DFT results

transition-state theory on HSE06-D3(BJ)//r²SCAN+rVV10 gives the reaction N-H* + Ru(PhEt)(Et-chd) → N-Ru(Et-chd)(PhEt·H)* (Ru(PhEt)(Et-chd) = (1-ethyl-1,4-cyclohexadiene)(ethylbenzene)ruthenium) on a-Si₃N₄ with 4.3 NH₂/nm² and 4.3 NH/nm² (1.16 nm² cell, gas at 10 Pa) (remark: r2SCAN+rVV10 missed its lab check on sticking probabilities; a lower path may exist; crowded by its periodic images; its edge-sharing tetrahedra may be unusually reactive; one patch of a glass that a learned potential made; the adsorbed and transition states count from slightly different forms of the surface; the reference surface relaxed to a lower form; the slab has a lower form; with estimated vibrations) a base-10 logarithm of the unimolecular rate constant from the adsorbed state in s⁻¹ at 250 °C of -7.7. rev-vdW-DF2//r²SCAN+rVV10 gives SiMe3Cl adsorbed on amorphous SiO2 with 4.1 F per nm² (coverage 0.69 per nm², intact) (remark: not checked against measurements; one small patch, and a learned potential made the glass; the surface is metastable, as it has a lower form) an E_ads (negative for stable adsorption) of -0.48 eV. HSE06 predicts that interstitial O in amorphous In-Zn oxide (In:Zn = 1:3) (at a site where it rests at charge 0 as a peroxide ion, with O bonded to Zn at 1.95 Å, In at 2.21 Å, and O bonded to Zn at 1.95 Å, Zn at 2.06 Å, Fermi level at the conduction band minimum, against ½O2) (remark: a learned potential made the glass; not checked against measurements, and a related check on crystals missed; a single hole may be bound too weakly; one site in one model; includes a lasting rearrangement of the glass) has a defect formation energy E^f[X^q] for q = -1 of 1.04 eV. HISS predicts that interstitial O in amorphous In-Ga-Zn oxide (In:Ga:Zn = 1:1:2) (at a site where it rests at charge 0 as a peroxide ion, with O bonded to In at 2.17 Å, Zn at 2.25 Å, In at 2.31 Å, and O bonded to Zn at 1.95 Å, In at 2.12 Å) (remark: a learned potential made the glass; not checked against measurements, and a related check on crystals missed; one site in one model) has an E_CBM - E(0/2−) of 1.66 eV and an E(0/2−) - E_VBM of 1.71 eV.